[r²SCAN] Ru3TiBa12O28 (No. 1) (remark: the magnetic order is undecided): largest local moment = 0.68 Bohr magnetons, volume magnetization μ0M = 0.07 T, energy advantage of parallel spin alignment over the best alternative arrangement = 1 meV per magnetic atom
[r2SCAN+rVV10] NbCuO3F (No. 2): largest local moment = 0.69 Bohr magnetons, volume magnetization μ0M = 0.00 T, energy advantage of parallel spin alignment over the best alternative arrangement = -3 meV per magnetic atom